First-principles data

crystal; symmetry; system; method; calculated energy gap [eV]; experiment
CuCdS2; P-4m2, tetragonal; 6 GPa; r2SCAN+D3(BJ); 0.00; -
NbMoN2I2; P-6m2, hexagonal; -; LDA (VWN); 0.00; -
Mg3Zn3S5Se; P3m1; -2.25% uniaxial strain along [11-20]; PBE; 1.64; -
MgSiO3 (magnesium metasilicate); C2/m, monoclinic; -; r2SCAN; 5.42; MgSiO3 (enstatite, Pbca): band gap = 8.8 eV (300 K, normal-incidence specular reflectance)
tetragonal strontium acetylide; I4/mmm, tetragonal; -; B3PW91; 3.29; -
SnWO5; Pmn21, orthorhombic; -; HSE06@PBE; 2.66; -
In2Ga3AlN6; Cm, monoclinic; +3% biaxial strain in (001), no Poisson relaxation; LDA; 0.84; -
Ca2AuAs; Fm-3m, cubic; -; HSE06; 0.43; -
BiSb3Se4Te2; Pm; +0.8% biaxial strain in the (001) plane; PBE+D3; 0.31; -
HfSSe; P2/m, monoclinic; uniaxial [001] strain of +1%; HSE06@PBE; 1.21; -
Cd2SnGeO6; R3, rhombohedral; under biaxial strain of +2.4% in the (0001) plane; HSE06@PBE; 2.28; -
Ge2SeTe; -; nanosheet, uniaxial ΔL/L0 = +1% along the in-plane direction orthogonal to a shortest lattice vector; LDA; 0.63; -
GeSiO4; P21, monoclinic; fixed SnSiO4 cell; PBE0; 6.74; -
Sc2In3YN6; Cm, monoclinic; -; r2SCAN; 1.88; -
CuPt-ordered InGaP2; -; -; LDA (VWN); 0.34; band gap = 1.8 eV (CuPt-ordered, 298 K, spontaneously ordered sample, approximate value)
NbNiSi; F-43m, cubic; under biaxial strain of -2.25% in the (111) plane; PBE; 0.00; -